Simulation summary

When one CO2 molecule in amorphous SiO2 (at one cell's bottleneck, in a ring of 7 Si and 7 O atoms, centred 2.06 Å from the nearest atom of the undisturbed glass, closest contact C to O 2.55 Å) is calculated with r²SCAN+rVV10 (remark: not checked against measurements; a learned potential made the glass), the activation energy for permeation, from the gas phase to the top of the easiest path through the glass is 0.56 eV, the energy barrier for diffusion along the easiest path through the glass (highest point minus lowest-energy site) is 1.02 eV and the ZPE correction to the permeation barrier is 0.04 eV. When the reaction HfCl(OH)$_3$(g) → HfCl(OH)$_2$(g) + OH(g) is calculated with ωB97M-V//ωB97X-D3(BJ) (remark: not checked against measurements), the BDE(0 K) is 5.71 eV. When the band of the antisymmetric Hf-O stretch of O bonded to four Hf (mixed with the skeletal bend at Hf bonded to two Cl and three O; skeletal bend at Hf bonded to six O; one mode per cell) at the reacting site before the step (O)2HfCl2* + H2O → (O)2HfCl(OH)* + HCl (earlier: HfCl4 binds at O-H and loses Cl as HCl, then the grafted group loses Cl as HCl to another O-H) on hydroxylated monoclinic HfO$_2$(-111) with terminal and bridging OH densities of 2.3 and 2.3 nm⁻² respectively (1.3 nm² supercell) is calculated with rev-vdW-DF2 (remark: not checked against measurements; less sure, as it couples to atoms that were held), the infrared intensity per cell for polarization perpendicular to the surface is 12 km/mol. When a C atom (in CH3Zn; bonded to 3 H and Zn) of reacted ZnMe2 (split into CH3Zn (on Ir) and CH3 (on Ir)) on bare Ir(111) slab (surface coverage 0.98 nm⁻²) is calculated with r²SCAN on r²SCAN+rVV10 geometries (remark: other products may be lower), the ground-state Bader charge of C is -0.37 e.